Computed values

Crystal; Symmetry; Theory; Work function [eV]
Bi₂Au₂Ca₃(131) surface; Cmmm; PBEsol; 3.49